Within DFT-PBEsol, the cobalt impurity atom on the (111) facet of cubic Cu (space group Fm-3m) (stepped (557) surface, no reconstruction, close-packed A steps, one topmost-layer Cu in the middle of the 12.4 Å wide terrace replaced by Co every 7.6 Å along the step direction) is found to have a Δz above the unrelaxed top layer of the terrace of -0.11 Å and a d<sub>min</sub>(Co-Cu) of 2.45 Å.